Task: estimate the HISS result for the point defect Pd(Ga) in wurtzite gallium(III) nitride (total magnetic moment 3 μB for q = 0 and 2 μB for q = -1) (remark: such values missed their lab check).
Answer: relaxation energy (charge 0, from the geometry of charge -1) 0.51 eV, Huang Rhys factor (charge 0, from the geometry of charge -1) 8.8, effective phonon energy (charge 0, along the 0/-1 configuration coordinate) 50 meV, relaxation energy (charge -1, from the geometry of charge 0) 0.53 eV, Huang Rhys factor (charge -1, from the geometry of charge 0) 9.5 and effective phonon energy (charge -1, along the 0/-1 configuration coordinate) 49 meV

Task: estimate the DD-r2SCAN result for the point defect As(N) in beta-silicon nitride (3-fold Si-coordinated N site, mean distance 1.74 Å, total magnetic moment 0 μB for q = 0 and 1 μB for q = -1) (remark: one charge is never the lowest (negative U); from an extrapolated curve; such values missed their lab check).
Answer: relaxation energy (charge -1, from the geometry of charge 0) 1.79 eV and Huang Rhys factor (charge -1, from the geometry of charge 0) 35

Task: estimate the r²SCAN result for Na on Hf's site in monoclinic HfO2 (P21/c) (net spin 2 μB at charge +1 and 1 μB at charge 0) (remark: the same atoms are lower as another defect; one charge would lose its carrier to a band; from an extrapolated curve; such values missed their lab check).
Answer: relaxation energy (charge +1, from the geometry of charge 0) 0.84 eV and Huang Rhys factor (charge +1, from the geometry of charge 0) 32

Task: estimate the DD-r2SCAN result for the point defect Fe(i) in 4H-silicon carbide (P6_3mc) (net magnetization 2 μB (q = +2), 3 μB (q = +1), metastable geometry for q = +2) (remark: a lower electronic state was found; such values missed their lab check).
Answer: relaxation energy (charge +2, from the geometry of charge +1) 0.41 eV, Huang Rhys factor (charge +2, from the geometry of charge +1) 7.0, effective phonon energy (charge +2, along the +2/+1 configuration coordinate) 52 meV, relaxation energy (charge +1, from the geometry of charge +2) 0.42 eV, Huang Rhys factor (charge +1, from the geometry of charge +2) 7.2 and effective phonon energy (charge +1, along the +2/+1 configuration coordinate) 51 meV

Task: estimate the DD-r2SCAN result for Ge on Si's site next to a vacancy of Si in diamond cubic Si (Fd-3m) (net spin 1 μB at charge -1 and 0 μB at charge -2, in a metastable form at charge -1) (remark: such values missed their lab check).
Answer: relaxation energy (charge -1, from the geometry of charge -2) 0.28 eV and relaxation energy (charge -2, from the geometry of charge -1) 0.32 eV

Q: What does DD-r2SCAN give for Ga on Zn's site next to a vacancy of O in InGaZnO4 (P2/m) (with its cations ordered, on the O site with 3 In + 1 Zn neighbours at a mean 2.12 Å, net spin 0 μB at charge +3 and 1 μB at charge +2) (remark: one charge is never the lowest (negative U); the pair isn't bound at some charges; from an extrapolated curve; such values missed their lab check)?
A: The relaxation energy (charge +2, from the geometry of charge +3) is 0.84 eV and the Huang Rhys factor (charge +2, from the geometry of charge +3) is 31.

Task: estimate the HISS result for C on O's site in alpha-quartz SiO2 (P3221) (net spin 1 μB at charge +1 and 2 μB at charge 0, in a metastable form at charge 0) (remark: one charge is never the lowest (negative U); from an extrapolated curve; such values missed their lab check).
Answer: relaxation energy (charge 0, from the geometry of charge +1) 3.28 eV

Task: estimate the DD-r2SCAN result for the V(Al)–Be(Al) pair in wurtzite aluminum nitride (P6_3mc) (net magnetization 1 μB (q = +1), 0 μB (q = 0), metastable geometry for q = 0) (remark: the same atoms are lower as another defect; such values missed their lab check).
Answer: relaxation energy (charge +1, from the geometry of charge 0) 0.80 eV, Huang Rhys factor (charge +1, from the geometry of charge 0) 12, effective phonon energy (charge +1, along the +1/0 configuration coordinate) 58 meV, relaxation energy (charge 0, from the geometry of charge +1) 0.89 eV, Huang Rhys factor (charge 0, from the geometry of charge +1) 13 and effective phonon energy (charge 0, along the +1/0 configuration coordinate) 62 meV